Calculated properties

AgCuHfSe3 [Cmcm, #63] was studied in DFT (r2SCAN), where its V/N equals 20.6 Å³ per atom.

Lu6TeO12 [R-3, #148] was studied in SevenNet-l3i5 (machine-learned potential), where its V/N equals 12.9 Å³ per atom.

TiSn3S3Se5 [P3m1, #156] (-0.8% uniaxial strain along [1-100]) was studied in PET-MAD-S 1.6+D3(BJ) (machine-learned potential), where its V/N equals 23.9 Å³ per atom.

VNbGe4 [C2/m, #12] was studied in PET-OMAD-S (machine-learned potential), where its V/N equals 15.2 Å³ per atom.

Within DFT (r2SCAN), Cd3Hg2Se5 [I-4m2, #119] is found to have a V/N of 29.1 Å³ per atom.

Within hybrid DFT (HSE06), NaCaIrH6 [F-43m, #216] is found to have a V/N of 10.3 Å³ per atom.

TiGaSi [Cmcm, #63] was studied in optPBE-vdW, where its V/N equals 15.5 Å³ per atom.

Cd3HgSb4P4 [R3m, #160] was studied in HISS, where its V/N equals 23.4 Å³ per atom.